Calculated properties

GeSiTe₃ (P-3), temperature: 600, bands: hse06, carriers: electrons, doping: 19 | r2SCAN's bands fitted to HSE06's (with spin-orbit coupling) | band gap used in the calculation (HSE06 with spin-orbit coupling): 1.28 eV
In₄S₃ (Pnnm), temperature: 600, bands: hse06, carriers: holes, doping: 19 | r2SCAN's bands fitted to HSE06's (with spin-orbit coupling) | band gap used in the calculation (HSE06 with spin-orbit coupling): 1.26 eV
ordered AgIn₀.₅Al₀.₅O₂ (P-3m1) | r2SCAN's bands fitted to HSE06's (with spin-orbit coupling) | band gap used in the calculation (HSE06 with spin-orbit coupling): 2.03 eV
BiSrLi (Pnma), temperature: 600, bands: hse06, carriers: electrons, doping: 19 | r2SCAN's bands fitted to HSE06's (with spin-orbit coupling) | band gap used in the calculation (HSE06 with spin-orbit coupling): 0.50 eV
ThBa₂Te₄ (Pbam), temperature: 900, bands: hse06, carriers: electrons, doping: 19 | r2SCAN's bands fitted to HSE06's (with spin-orbit coupling) | band gap used in the calculation (HSE06 with spin-orbit coupling): 1.77 eV
BaCdPbP2 (R-3m), temperature: 600, bands: hse06, carriers: holes, doping: 19 | r2SCAN's bands fitted to HSE06's (with spin-orbit coupling) | band gap used in the calculation (HSE06 with spin-orbit coupling): 0.37 eV
Hf₂KSbS₆ (C2/m), temperature: 600, bands: hse06, carriers: electrons, doping: 21 | r2SCAN's bands fitted to HSE06's (with spin-orbit coupling) | band gap used in the calculation (HSE06 with spin-orbit coupling): 2.36 eV
lanthanum monophosphide (LaP) (P6₃/mmc), temperature: 900, bands: hse06, carriers: electrons, doping: 19 | r2SCAN's bands fitted to HSE06's (with spin-orbit coupling) | band gap used in the calculation (HSE06 with spin-orbit coupling): 0.19 eV
Sn₃InNaGe₂ (P2₁2₁2), temperature: 300, bands: hse06, carriers: electrons, doping: 19 | r2SCAN's bands fitted to HSE06's (with spin-orbit coupling) | band gap used in the calculation (HSE06 with spin-orbit coupling): 0.39 eV
V2O5 (P4/n), temperature: 900, bands: hse06, carriers: electrons, doping: 19 | r2SCAN's bands fitted to HSE06's (with spin-orbit coupling) | band gap used in the calculation (HSE06 with spin-orbit coupling): 2.70 eV
Al₂AuCuTe₄ (I-4), temperature: 600, bands: hse06, carriers: electrons, doping: 19 | r2SCAN's bands fitted to HSE06's (with spin-orbit coupling) | band gap used in the calculation (HSE06 with spin-orbit coupling): 1.56 eV
Sn₂Ag₂Ge₃P₆ (I-42m), temperature: 300, bands: hse06, carriers: holes, doping: 19 | r2SCAN's bands fitted to HSE06's (with spin-orbit coupling) | band gap used in the calculation (HSE06 with spin-orbit coupling): 0.46 eV
Th3P4-type Th₃Sb₄, temperature: 600, bands: hse06, carriers: electrons, doping: 19 | r2SCAN's bands fitted to HSE06's (with spin-orbit coupling) | band gap used in the calculation (HSE06 with spin-orbit coupling): 0.06 eV
Sb2Te3 (C2/m), temperature: 600, bands: hse06, carriers: electrons, doping: 19 | r2SCAN's bands fitted to HSE06's (with spin-orbit coupling) | band gap used in the calculation (HSE06 with spin-orbit coupling): 0.41 eV
Cu₄GeO₄ (I-4m2), temperature: 300, bands: hse06, carriers: holes, doping: 19 | r2SCAN's bands fitted to HSE06's (with spin-orbit coupling) | band gap used in the calculation (HSE06 with spin-orbit coupling): 1.68 eV
ordered Mg₀.₇₅Cd₀.₂₅Sb₂ (C222), temperature: 600, bands: hse06, carriers: electrons, doping: 19 | r2SCAN's bands fitted to HSE06's (with spin-orbit coupling) | band gap used in the calculation (HSE06 with spin-orbit coupling): 1.22 eV
BiLiCs₂ (P6₃/mmc), temperature: 600, bands: hse06, carriers: holes, doping: 19 | r2SCAN's bands fitted to HSE06's (with spin-orbit coupling) | band gap used in the calculation (HSE06 with spin-orbit coupling): 0.50 eV
SrNb2Se4 (Pbcm), temperature: 600, bands: hse06, carriers: holes, doping: 19 | r2SCAN's bands fitted to HSE06's (with spin-orbit coupling) | band gap used in the calculation (HSE06 with spin-orbit coupling): 1.06 eV
Sn₃RhCo₃Ge₃Te₆ (R3) | r2SCAN's bands fitted to HSE06's (with spin-orbit coupling) | band gap used in the calculation (HSE06 with spin-orbit coupling): 0.83 eV
Au₂SbAsTe₂ (Cc), temperature: 600, bands: hse06, carriers: electrons, doping: 19 | r2SCAN's bands fitted to HSE06's (with spin-orbit coupling) | band gap used in the calculation (HSE06 with spin-orbit coupling): 0.43 eV
AlAgGeSe₄ (I-4), temperature: 600, bands: hse06, carriers: holes, doping: 19 | r2SCAN's bands fitted to HSE06's (with spin-orbit coupling) | band gap used in the calculation (HSE06 with spin-orbit coupling): 2.37 eV
AgBSe2 (Pna21), temperature: 900, bands: hse06, carriers: electrons, doping: 19 | r2SCAN's bands fitted to HSE06's (with spin-orbit coupling) | band gap used in the calculation (HSE06 with spin-orbit coupling): 2.68 eV
ScCdCuTl₂Te₄ (C2/m) | r2SCAN's bands fitted to HSE06's (with spin-orbit coupling) | band gap used in the calculation (HSE06 with spin-orbit coupling): 0.97 eV
wurtz-stannite CdAg₂GeS₄, temperature: 900, bands: hse06, carriers: holes, doping: 19 | r2SCAN's bands fitted to HSE06's (with spin-orbit coupling) | band gap used in the calculation (HSE06 with spin-orbit coupling): 1.75 eV